Calculated properties

[HSE06] hexagonal Hf₄AsSnN₂ (P6̄m2) (remark: doubtful: it includes the strain energy of another functional's geometry): formation energy = -1.20 eV/atom
[PBEsol] tetragonal VSn (I4/mmm): volume = 18.6 Å³/atom
[PET-OMat-S (machine-learned potential)] orthorhombic Zr₂W₂C₃ (Imm2) (remark: without LO-TO splitting): highest zone-center phonon = 725 cm-1
[optB88-vdW] orthorhombic Ti₄Co₃Cu (Pmmm): magnetic moment = 0.18 μB/atom